With DFT (r2SCAN), we obtain for a Si vacancy near the interface of SiO2 on 4H-SiC(1-100) (0.2 Å into the 4H-SiC from interface 2, at a site bonded to 3 C + 1 O) (remark: one site in one model; a metastable level in HSE06; a broken-symmetry spin state; the same calculation in HSE06 missed its lab check) a Fermi level above the 4H-SiC VBM at which charge states -1 and -2 have equal formation energy of 1.81 eV.